## rhombohedral GaF3(10-14)/cubic GaAs(110) stack
r2SCAN+rVV10 with HSE06 band edges results
VBM of GaF3 relative to GaAs: -6.37 eV
CBM of GaF3 relative to GaAs: 0.0834 eV

## TaBa2O4 (space group I4/mmm)
DFT (r2SCAN) results
work of adhesion W_ad on Cu(001) (r2SCAN): 1.41 J m⁻²
interfacial energy with Cu(001) (r2SCAN): 0.73 J m⁻²
wetting ratio W_ad/2γ with Cu(001) (r²SCAN): 0.40

## cubic SrTiO3(100)/monoclinic Li3TaO4(001) stack
r2SCAN+rVV10 with HSE06 band edges results
VBM of SrTiO3 relative to Li3TaO4: 0.904 eV
CBM of SrTiO3 relative to Li3TaO4: -1.92 eV

## P63/mmc Ru(10-10) on I4/mmm Ba4As2O(001), fit 3
r2SCAN+rVV10 with HSE06 band edges results
remark: this method failed a lab check: a barrier's change between two metals on one substrate
φ_Bn: -0.0702 eV
φ_Bp: 1.20 eV

## tetragonal YSi2(103)/tetragonal AgGaSe2(101) interface
r2SCAN+rVV10 results
remark: this method failed a lab check: work of separation
work of separation per unit area: 0.956 J m⁻²

## orthorhombic NiFe2O4(011) [spinel (111)]/loellingite FeAs2(010) interface
r2SCAN+rVV10 results
work of separation per unit area: 1.84 J m⁻²
closest atomic contact across the interface: 1.77 Å
interface dipole potential step ΔV: 0.933 eV

## rhombohedral RbYS2(10-14)/orthorhombic MoO3(100) stack
r2SCAN+rVV10 with HSE06 band edges results
VBM of RbYS2 relative to MoO3: 2.65 eV
CBM of RbYS2 relative to MoO3: 2.66 eV

## cubic V3Si(100)/orthorhombic SrSi6N8(100) interface
r2SCAN+rVV10 results
closest atomic contact across the interface: 1.91 Å
interface dipole potential step ΔV: -1.07 eV

## Pbcn W2C(010) on P-3m1 CaMg2Sb2(0001)
r2SCAN+rVV10 with HSE06 band edges results
remark: this method failed a lab check: a barrier's change between two metals on one substrate
φ_Bn: 0.521 eV
φ_Bp: 0.654 eV

## cubic Rb2O(111)/monoclinic Bi2In4S9(100) interface
r2SCAN+rVV10 results
work of separation per unit area: 0.326 J m⁻²
closest atomic contact across the interface: 3.19 Å
interface dipole potential step ΔV: -3.48 eV

## monoclinic Ni3Sn4(001)/cubic CrN(100) interface
r2SCAN+rVV10 results
remark: this method failed a lab check: work of separation
work of separation per unit area: 1.90 J m⁻²

## hexagonal Li3P(0001)/rhombohedral RbTbSe2(0001) interface
r2SCAN+rVV10 results
work of separation per unit area: 0.434 J m⁻²
closest atomic contact across the interface: 2.53 Å
interface dipole potential step ΔV: 3.17 eV